Simulation summary

According to DFT (PBEsol), TiGeSi [F222] (+3% uniaxial strain along [100]) has a density of states within about 0.2 eV of the Fermi level of 0.347 states/eV per atom, an energy relative to the unstrained cell of 9.102 meV/atom and a uniaxial stress, positive in tension of 7.074 GPa. At the r2SCAN meta-GGA level, BiHg₂Cl [R3m] shows a density of states within about 0.2 eV of the Fermi level of 0.183 states/eV per atom.